Simulation summary

Compound	Symmetry	Method	Average N Bader charge [e]	Average H Bader charge [e]	Average Pb Bader charge [e]	Average C Bader charge [e]	Average Br Bader charge [e]
C6H16Br4N2Pb	P21/c	r2SCAN+rVV10	-1.14	0.22	1.19	0.04	-0.68